With PBEsol on r2SCAN geometries, we obtain for an O vacancy (2.0 Å into the orthorhombic Hf0.5Zr0.5O2 from the electrode's outer plane that the polarization points towards; nearest its centre are W at 2.0 Å, O at 2.1 Å and Hf at 2.2 Å) in a stack of W(001)/o-Hf0.5Zr0.5O2/W(001) capacitor (remark: atoms' shifts narrowly missed their lab check; one small model of the interface) an initial-state W 4f binding-energy shift caused by the defect (one atom 2.0 Å from the defect's centre) of -0.23 eV, an initial-state O 1s binding-energy shift caused by the defect (one atom 2.1 Å from the defect's centre) of 0.14 eV, an initial-state Hf 4f binding-energy shift caused by the defect (one atom 2.2 Å from the defect's centre) of -0.12 eV, an initial-state Hf 4f binding-energy shift caused by the defect (one atom 2.3 Å from the defect's centre) of -0.09 eV, an initial-state O 1s binding-energy shift caused by the defect (one atom 2.8 Å from the defect's centre, the lower in value of 2 sorts there) of -0.06 eV and an initial-state O 1s binding-energy shift caused by the defect (one atom 2.8 Å from the defect's centre, the higher in value of 2 sorts there) of 0.05 eV.